First-principles data

GGA-PBEsol gives trigonal InB5As2Sb4 (P3m1) a formation energy of 0.33 eV per atom. DFT-LDA gives trigonal H2CdO2 (P-3m1) (+1% biaxial strain in the (0001) plane, other dimensions held) an energy relative to the unstrained cell of 1.113 meV/atom and a mean in-plane stress, positive in tension of 1.875 GPa. MACE-MPA-0 (machine-learned potential) predicts that hexagonal La2SSe2 (P-6m2) has a volume of 34.9 Å³ per atom. r²SCAN predicts that tetragonal Ag2YInTe4 (I-4) (remark: doubtful) has a mean electron effective mass of 0.25 electron masses. GGA-PBEsol gives rhombohedral ordered In0.5Al0.5N (R-3m) a static dielectric constant of 28.7. GGA-PBEsol predicts that monoclinic CoCu (P2/m) has a density of states within about 0.2 eV of the Fermi level of 0.964 states/eV per atom, a spin polarisation near the Fermi level of -64.83 % and a largest spin moment on one atom of 1.623 μB. GGA-PBE predicts that tetragonal ordered InP0.2As0.8 (I-4m2) (+1.5% biaxial strain in the (001) plane) has a strain normal to the (001) plane of -1.623 %. GGA-PBE predicts that TaHfC2 (P-6m2) has a formation energy of -0.62 eV per atom.